Computed values

r2SCAN-D4//ωB97X-D3(BJ) predicts that gaseous Sc(NH2)2⁻ (singlet, anion of: diamidoscandium) has a relative electronic energy of the triplet (singlet = 0) of 0.26 eV. harmonic transition-state theory on optB88-vdW//rev-vdW-DF2 predicts that cleavage of hydrogen from surface-bound SiHBr, with SiBr and H both staying adsorbed, on TaSi2(10-12) terminated by silicon (remark: the same calculation in rev-vdW-DF2 missed its lab check on barriers; the surface itself rearranges) has a log10(k1/s⁻¹), forward step, T = 200 °C of 11.4, a log10(k1/s⁻¹), forward step, T = 300 °C of 11.7 and a log10(k1/s⁻¹), forward step, T = 400 °C of 11.9. r2SCAN+rVV10 gives the reaction AsH3(g) → AsH2* + H* (dissociative adsorption) at the two atoms of one dimer (bare Si and bare Si) on clean Si(001)-2×1, with one Ge atom in the nearest like top site that isn't bonded to the site (2.36 nm² cell) a d(As–Si) at the TS (bond formed) of 2.40 angstrom, a d(H–Si) at the TS (bond formed) of 2.14 angstrom, a R(As-H) in the transition-state geometry, bond broken of 1.64 angstrom and a lower bound on the magnitude of the imaginary frequency at the transition state of 848 cm-1. HISS gives interstitial H in amorphous InGaZnO4 (cooled at 270 K/ps) (Fermi level at the conduction band minimum, against ½H2) (remark: a learned potential made the glass; not checked against measurements) a σ(E_f) over sites, q = +1 of 0.27 eV and a standard deviation σ of the site-resolved formation energies at charge -1 (hydridic H only at charge -1) of 0.39 eV. RPBE//rev-vdW-DF2 gives the bond scission of adsorbed CH3CH(CH3)CH2CH(CH3)CH3 that gives CH3CH(CH3)CH2C(CH3)CH3* and H* on ruthenium (0001) (remark: the reactant is unbound in this method, so this means little) a barrier height from the adsorbed reactant to the transition state of 1.28 eV. ωB97X-D3(BJ) predicts that gaseous MnO2F⁻ (quartet, anion of: fluorodioxomanganese) (remark: a ground state's spin is unsure) has a ZPE correction of 0.202 eV. HSE06-D3(BJ)//r2SCAN+rVV10 predicts that the reaction HfCl4 → HfCl3* + Cl* on bare amorphous Al2O3 (1.11 nm² cell) (remark: not checked against measurements; one patch of a glass that a learned potential made) has a reaction energy from the separated reactants to the adsorbed products of -3.43 eV. harmonic transition-state theory on rev-vdW-DF2 gives the HfSi(210) surface reaction SiCl3I* → SiCl2I* + Cl* (Si-terminated slab, cell edges b < c < a) (remark: this method missed its lab check on barriers; an adsorbate has partly split; it probably has a faster way to split; no saddle was found on the path) a log10(k1/s⁻¹), forward step, T = 200 °C of 12.9, a log10(k1/s⁻¹), forward step, T = 300 °C of 13.1 and a log10(k1/s⁻¹), forward step, T = 400 °C of 13.1. B2GP-PLYP-D3(BJ)//ωB97X-D3(BJ) gives the gas-phase dissociative ionization e⁻ + IrCp(PH3) → IrCp + PH3⁺ + 2 e⁻ (remark: not checked against measurements) a thermochemical threshold Eth(0 K) of 12.22 eV. transition-state theory on optB88-vdW//r2SCAN+rVV10 predicts that Mo(CO)6 adsorbed on a full inhibitor layer of CF3COOH (bound by CF3COOH + OH* → C2O2F3* + H2O; 3.4 per nm²) on a-SiO2 with an OH site density of 4.1 sites/nm² (1.45 nm² cell, gas at 10 Pa) (remark: not checked against measurements; one patch of a glass that a learned potential made; the slab has a lower form; with estimated vibrations) has a log10(equilibrium coverage) of the molecularly adsorbed species at 250 °C, as a fraction of sites and with reactions neglected of -6.2. r2SCAN+rVV10 predicts that the reaction Sb (second layer) + Si (top layer) → Sb (top layer) + Si (second layer) (direct exchange between the top two layers; the two bonded atoms swap places directly, with no adatom or vacancy to help) on clean Si(001)-(2×1) under −1.5% biaxial strain (2.29 nm² cell) has a zero-point correction to the activation barrier of -0.03 eV and a zero-point energy correction to the reaction energy of 0.01 eV. PBEsol + transition-state theory with r2SCAN vibrations predicts that the Si vacancy on Mo/Si-terminated A15 Mo3Si(100) (ideal cut, lowest-energy termination) (remark: the same calculation in r2SCAN missed its lab check on pure metals' adatoms; a lower path may exist) has a log10 of the defect diffusion coefficient in cm²/s at 300 °C along the faster of two orthogonal surface directions of -23.8, a common logarithm of the thickness–diffusivity product δD (cm³/s) for surface mass transport at 100 °C, stoichiometric crystal, faster of two perpendicular surface directions of -82.9, a common logarithm of the thickness–diffusivity product δD (cm³/s) for surface mass transport at 300 °C, stoichiometric crystal, faster of two perpendicular surface directions of -56.4 and a common logarithm of the thickness–diffusivity product δD (cm³/s) for surface mass transport at 400 °C, stoichiometric crystal, faster of two perpendicular surface directions of -49.0. r2SCAN-D4/SMD//B3LYP-D4 with 12 explicit outer waters gives the formation of [Fe(C7H6N2)(OH)(H2O)4]²⁺ from [Fe(H2O)6]³⁺ and C7H5N2⁻ in aqueous solution with release of H2O (ligand, in any protonation state: benzimidazole) (remark: the same calculation in ωB97M-V/SMD missed its lab check; the method's mean absolute error on like measurements is 1.9 log units) a common logarithm of the equilibrium binding constant at 25 °C of 13.9. r2SCAN-D4//ωB97X-D3(BJ) gives the gas-phase ion-pair formation e⁻ + BMe2Cl → BMe2⁺ + Cl⁻ + e⁻ (remark: not checked against measurements) a thermochemical threshold Eth(0 K) of 7.76 eV. RPBE//rev-vdW-DF2 predicts that Ir(EtCp)(cod) adsorbed on Si-terminated IrSi(011) (axes b < a < c) (cod: 1,5-cyclooctadiene) (remark: the same calculation in rev-vdW-DF2 missed its lab check) has an E_ads (negative if bound) of 0.66 eV and a formation energy with Ir(s), CH4(g) and H2(g) as reference states of 18.35 eV. rev-vdW-DF2 gives the reaction Cu(acac)2* → Cu(CH3C(O)CHC(CH2)O)(acac)* + H* on Al-terminated θ-CuAl2(001) precovered with 21.9 Cu per nm² (1.83 nm² cell, acac: acetylacetonate) (remark: this method missed its lab check on clean surfaces' barriers; the surface itself rearranges; the layer rearranges into a lower form than its reference; an adsorbed state may be short-lived; it may split as it lands; counts from the reactant's rearranged layer; the top may be too high, as its layer is in a higher form than the reactant's; the layer is metastable) a barrier height from the adsorbed reactant to the transition state of 0.96 eV.